La2Pd2PBiO2 (No. 99)
functional: r²SCAN+D3(BJ)-ATM
average volume per atom: 19.5 Å3/atom

CaLaIrCu (No. 156)
functional: optPBE-vdW
near-Fermi-level density of states (DOS, window half-width ≈ 0.2 eV): 0.542 states/eV per atom
avg. Fermi velocity vF: 4.564 10⁵ m/s

Sn3PbS8 (R-3)
functional: rev-vdW-DF2
remark: doubtful: it includes the strain energy of another functional's geometry
ΔEf: -0.36 eV per atom

PtCuAl (No. 164)
functional: HSE06
calculated electronic band gap: 0.00 eV

D0c Pt3Al
functional: BEEF-vdW
near-Fermi-level density of states (DOS, window half-width ≈ 0.4 eV): 0.553 states/eV per atom

CsY2TlSe4 (No. 187), +1% strain along the [0001] axis, no transverse cell relaxation
functional: M06-SX
calculated lowest direct bandgap: 3.001 eV

LiHfRhSn (No. 216)
functional: PET-OMAD-S (machine-learned potential)
remark: without LO-TO splitting
highest-frequency Γ mode without LO–TO splitting: 383 cm^-1

Y4Te3Se5 (Fmm2)
functional: LDA
near-Fermi-level density of states (DOS, window half-width ≈ 0.4 eV): 0.176 states/eV per atom

CdPtNiPb (No. 216)
functional: PBEsol
bulk modulus: 128 GPa

cristobalite-type boron arsenate, -1.2% biaxial strain parallel to (110)
functional: evGW0@r²SCAN
calculated electronic band gap: 8.38 eV

Cd3Hg2Se5 (I-4m2), +1% uniaxial strain along [100]
functional: LDA
E(ε) − E(0): 0.373 meV/atom
applied uniaxial stress (σ > 0 for tension): 0.440 GPa

Ti4C2SbAs (No. 187)
functional: HSE06
calculated electronic band gap: 0.00 eV

ordered Sr0.5Ca0.5S3 (No. 81)
functional: optB88-vdW
conduction-band effective mass: 0.60 m_e

Rb3Tl2InO6 (C2/m)
functional: PBEsol
frequency of the lowest Γ-point optical mode (negative values denote imaginary frequencies): 71.60 cm^-1

CdLaSn (No. 194)
functional: HSE06
calculated electronic band gap: 0.00 eV

YAu2Ge2 (I4/mmm), at 6 GPa
functional: PET-OMat-S (machine-learned potential)
frequency of the lowest Γ-point optical mode (negative values denote imaginary frequencies): 32.46 cm^-1